Computed values

Task: estimate the DFT-HSE06 result for the F dopant at the O site of amorphous Ga-Zn-O with cation ratio Ga:Zn = 1:1 (site-averaged) (remark: a learned potential made the glass; not checked against measurements).
Answer: Fermi level, counted upwards from the conduction band minimum, at which the ion takes two electrons and parts into a neutral O vacancy and a distant ion (charge +1) 0.05 eV

Task: estimate the HSE06 on r²SCAN geometries result for an O atom (bonded to 4 Ga; 2.90 Å from the defect) at an O vacancy (charge 0; the missing O was bonded to 3 Ga; nearest metals Ga at 1.5 Å, Ga at 1.6 Å, Ga at 2.8 Å, Ga at 3.1 Å and Ga at 3.7 Å) in amorphous Ga-Zn oxide (Ga:Zn = 5:1) (remark: such values missed their lab check; a learned potential made the glass).
Answer: electric quadrupole coupling constant C_Q of the O-17 nucleus 2.49 MHz

Q: What does r²SCAN+rVV10 give for a top Sr atom (originally bonded to 7 F) carrying 2 dmae (the surface has 2 F fewer; dmae = 2-dimethylaminoethoxide) on (111)-oriented SrF2 surface (cell area 1.29 nm²) (remark: crowded by its periodic images)?
A: The Bader charge q of the strontium atom is 1.70 e, the summed ligand Bader charge is -1.63 e, the outward movement of the Sr atom is 0.00 Å, the shortest Sr-surface bond distance, d_min is 2.48 Å and the number of unbroken bonds between the Sr atom and the surface is 5.

Task: estimate the DFT-PBEsol result for the band of the scissor of CH2 bonded to two C (one mode per cell) at the reacting site before the step O-Ru(EtCp)* + N2H4 → O-Ru(NHNH2)* + EtCpH (earlier: Ru(EtCp)(dmpd) binds at O-H and loses dmpd as Hdmpd; dmpd = 2,4-dimethylpentadienyl) on OH-terminated α-cristobalite SiO2(101) with 4.9 single Si-OH groups per nm² (simulation cell of 1.6 nm²) (remark: not checked against measurements; another conformer than in r2SCAN+rVV10; rough, from few k-points).
Answer: total in-plane IR intensity per cell (both components added) 12 km/mol

Q: What does DFT-PBEsol give for cubic hafnium(IV) carbide in Fm-3m (under [111] uniaxial tensile stress) (remark: the same calculation in r2SCAN missed its lab check; in r2SCAN an instability sets in before the peak)?
A: The tensile σ_ideal (first true-stress peak) is 84.1 GPa.

Q: What does DFT-HSE06 give for a •N≡Si2Ga dangling bond with an added F, near the interface of Si3N4 on polar-face GaN (1.1 Å into amorphous Si3N4 from interface 1 (Ga face, (0001), of GaN)) (remark: one site in one model; the passivant doesn't stay bonded at the defect; the defect moves or rebonds away from this site)?
A: The net spin moment of the cell at charge -1 is 1 Bohr magnetons, the nearest-neighbor distance of the F atom, to Ga, charge state -1 is 1.889 Å, the IAO atomic charge of F for the defect in charge state -1 is -0.52 e and the Hirshfeld spin population of the most spin-polarized atom, N, charge state -1 is 0.72 Bohr magnetons.

Task: estimate the DFT-r2SCAN result for a Ga atom (bonded to 5 O at 1.87 to 2.09 Å) in amorphous phase of In-Ga-Zn-O with 3:1:1 cation stoichiometry (defect-free quenched configuration #7) (remark: such values missed their lab check; a learned potential made the glass).
Answer: C_Q(⁷¹Ga) -26.9 MHz and EFG asymmetry parameter η 0.51

Task: estimate the r²SCAN ΔSCF on r²SCAN+rVV10 geometries result for an O atom (in CH3O3S; bonded to S, and to Ti of the surface; one of 2 alike) of the adsorbed product of the step OH* + MeSO3H → O3SMe* + H2O on hydroxylated anatase TiO2(001) slab with 4.7 terminally bound OH per nm² of surface (adsorption density 0.78 nm⁻²) (remark: its lab check passed, but had no case like this; the real surface's full reconstruction is left out; the product may have lower forms).
Answer: BE(O 1s) relative to E_vac of the surface prior to adsorption (single-line experimental calibration) 537.84 eV, O 1s binding energy shift relative to the substrate peak 2.19 eV, O 1s CLS in the initial-state approximation, relative to the substrate peak 0.72 eV and final-state term of ΔEB(O 1s) relative to the substrate peak 1.47 eV

Q: What does rev-vdW-DF2 give for CH2CHCHCH(a) → CHCHCHCH(a) + H(a) on the Al-terminated (10-11) face of Ni2Al3 (remark: this method missed its lab check)?
A: The forward activation barrier from the adsorbed reactant is 1.39 eV.

Task: estimate the B3LYP-D4/C-PCM with no outer waters result for aqueous [Ba(C5H7O2)(OH)(H2O)7] (distorted bicapped square antiprismatic, singlet, ligand bound by 2 carbonyl O; ligand, in any protonation state: acetylacetonate).
Answer: shortest bond length from Ba to the ligand's carbonyl O 2.695 Å, longest bond length from Ba to the ligand's carbonyl O 2.816 Å, length of the shortest Ba–OH₂ bond 2.840 Å, length of the longest barium–water bond 2.953 Å and Ba–OH bond length 3.362 Å

Q: What does PBEsol on r²SCAN+rVV10 geometries give for a polar o-phase (Pca21) Hf0.5Zr0.5O2 (101) film with 4 layers of metal ions and vacuum on both sides (polar axis: c, ordering: alternate Hf and Zr planes, adsorbates per 37 Å²: 1 OH⁻ on positive face, 1 H⁺ on negative face) (remark: not checked against measurements; sensitive to the arrangement of H)?
A: The vacuum level of the positively polarized surface relative to the negatively polarized surface is -0.17 eV.

Q: What does RPBE//rev-vdW-DF2 give for the reaction Ni(dmap)2(g) + Al(CH3CH(CH2)CH3)3(g) → NiAl(s) + 2 CH3N(CH3)CH2C(CH3)O(g) + 3 CH3C(CH2)CH3(g) + 5/2 H2(g) (dmap: 1-dimethylamino-2-propoxide) (remark: this method missed its lab check, putting depositions too far uphill)?
A: The electronic energy change of the reaction, ΔE is 0.27 eV, the reaction Gibbs energy at 200 °C with all gaseous species at partial pressures of 1 bar is -4.84 eV, the reaction Gibbs energy at 300 °C with all gaseous species at partial pressures of 1 bar is -5.74 eV and the reaction Gibbs energy at 400 °C with all gaseous species at partial pressures of 1 bar is -6.65 eV.

Q: What does r²SCAN with HSE06 band edges give for P_O in monoclinic hafnium(IV) oxide (4e site, 3×Hf + 1×O coordination, d_avg = 2.19 Å, optimal growth limit for incorporation, with μ_P − μ_P(elemental) = -0.16 eV and μ_O − μ_O(elemental) = -4.35 eV) (remark: an unsure finite-size correction; not checked against measurements)?
A: The defect formation energy at the valence band maximum (q = +7) is -12.87 eV and the defect formation energy at the valence band maximum (q = +6) is -10.13 eV.

Q: What does DFT-r2SCAN give for O interstitial near the amorphous HfO2/amorphous In2O3 interface (in amorphous In2O3, 1.0 Å from interface 1, coordinated by 1 Hf and 2 In in charge state +2 and by 2 Hf and 2 In in charge state -2) (remark: one site in one model; a metastable level in HSE06; the glass itself may hold the carrier; the defect moves or rebonds away from this site; not converged with the cell's size; the same calculation in HSE06 missed its lab check)?
A: The (+2/+1) charge transition level above the a-In2O3 VBM is 0.78 eV and the (+1/0) charge transition level above the a-In2O3 VBM is 0.10 eV.

Task: estimate the r²SCAN ΔSCF on r²SCAN+rVV10 geometries result for an N atom (in C4H13N2Si; bonded to 2 C and Si; one of 2 alike) of the adsorbed product of the step O-H* + SiH(NMe2)3 → O-SiH(NMe2)2* + HNMe2 on hydroxylated wurtzite ZnO(0001) with a bridging OH density of 5.6 × 10¹⁴ cm⁻² (adsorption density 0.92 nm⁻²) (remark: its lab check passed, but had no case like this; the slab has an unscreened polarization field; the slab's own field lowers the top's lines by roughly 0.2 eV against the substrate's; the product may have lower forms).
Answer: BE(N 1s) relative to E_vac of the surface prior to adsorption (single-line experimental calibration) 402.29 eV

Q: What does HSE06 on r²SCAN geometries give for Zn_i at the Ga-terminated core of the 90° Shockley partial in cubic gallium(III) antimonide in F-43m (Burgers vector 1/6⟨112⟩, line along ⟨110⟩, glide plane (111), core structure: glide set, with the double-period reconstruction, one defect per 17.3 Å of line) (remark: the same calculation in r2SCAN missed its lab check in Si; an electronic state is unsure)?
A: The defect–dislocation interaction energy at defect charge q = 0, with attraction counted as positive is 0.79 eV.

Task: estimate the DFT-r2SCAN result for Mg interstitial at a perfect basal screw dislocation in hexagonal aluminium nitride in P6_3mc (Burgers vector 1/3⟨11-20⟩, line along ⟨11-20⟩, core structure: shuffle set, in the middle of a six-membered ring, one defect per 12.4 Å of line).
Answer: nearest-neighbour distance of Mg in the bulk, charge state +2 2.00 Å and Löwdin charge of Mg in the bulk, charge state +2 1.74 e

Task: estimate the transition-state theory on rev-vdW-DF2//r²SCAN+rVV10 result for the ligand transfer O* + MoF6 → O-MoF5* + F*, which hands F to a top Y atom (originally bonded to 5 O) on bare bixbyite Y2O3(111) (1.94 nm² cell) (remark: not checked against measurements; a higher saddle may lie on the way; the barrier may be largely the molecule's release from another site).
Answer: log10 k_ads→TS (s⁻¹) at 150 °C, adsorbed state as reactant 5.0, log10 k_ads→TS (s⁻¹) at 250 °C, adsorbed state as reactant 6.6 and log10 k_ads→TS (s⁻¹) at 350 °C, adsorbed state as reactant 7.6

Task: estimate the RPBE//r²SCAN+rVV10 result for the reaction O(g) → O(surface) on O/c-TaN(100) (cubic phase) with 5.2 O atoms nm⁻² adsorbed on the originally clean surface (cell area 0.77 nm²) (remark: not checked against measurements; a rebuilt layer, which a real surface needn't reach; the starting surface has a lower form).
Answer: average ΔE of reaction over the coverage range from zero to the present coverage -6.73 eV

Q: What does harmonic transition-state theory on optB88-vdW//rev-vdW-DF2 give for the reaction Cu(CH3CH(CH2)CH3)* → Cu(CH3C(CH2)CH3)* + H* on Al/Cu-terminated θ-CuAl2(101) (remark: the same calculation in rev-vdW-DF2 missed its lab check on barriers)?
A: The log10 kb (s⁻¹ per site, unit coverages) at 300 °C is 6.0.

Task: estimate the LAK on r²SCAN geometries result for a Zn atom (bonded to 4 O; 2.81 Å from the defect) at an O vacancy holding one H (charge -1; as H on metal; the missing O was bonded to 3 Zn; nearest metals Zn at 1.7 Å, Zn at 1.7 Å, Zn at 2.8 Å, Zn at 3.1 Å and In at 3.1 Å) in amorphous In-Zn-O with In:Zn = 1:2 (remark: such values missed their lab check; a learned potential made the glass; it may ionize in a larger cell; metals trap two of the electrons, and in HSE06 such forms are almost never as stable as charge +1; includes a lasting rearrangement of the glass).
Answer: ⁶⁷Zn NQCC (C_Q) 36.5 MHz

Task: estimate the PBE0-D3(BJ)/SMD//B3LYP-D4 result for the Ti(OSiH3)2(OH)-OSiH3 + HF2⁻ reaction in water (Ti–O bond breaking, Ti silicate cluster model) (3 additional explicit H₂O, etchant at 1 mol L⁻¹, path starting with binding of the new group at the metal center) (remark: this method missed its lab check; includes the metal's uptake of water; the metal may hold too few waters; forms with a further bridge, which can be much lower, were left out).
Answer: third-intermediate free energy relative to infinitely separated reactants (non-water ligand added to the metal, bond still intact, T = 25 °C) -9.4 kJ/mol and free energy of the product complex with respect to the isolated reactants at 25 °C -14.8 kJ/mol

Task: estimate the RPBE//r²SCAN+rVV10 result for the etch step (*Ge)3GeH + N2O(g) → (*Ge)2GeH-O-*Ge + N2(g) (N2O inserting O into the Ge-Ge back bond) on Ge(111), with one H on each top Ge atom (1.25 nm² cell) (remark: not checked against measurements).
Answer: adsorption energy ΔE_ads of the unreacted species (more negative = more strongly bound) 0.07 eV, relative energy of the separated products (separated reactants = 0) -1.63 eV, reaction energy before product desorption (relative to isolated reactants) -1.59 eV and E_des of the gaseous product -0.04 eV

Task: estimate the r²SCAN+rVV10//rev-vdW-DF2 result for SiH3CH3* → SiH2CH3* + H* on Cl-precovered Co/Si-terminated CoSi(100) (8.5 Cl/nm²) (A = 1.17 nm²) (remark: not checked against measurements; the surface itself rearranges; the layer rearranges into a higher form than its reference, and a lower one may exist; the slab's lower magnetic state isn't used).
Answer: reaction energy for separately adsorbed reactants and products 0.05 eV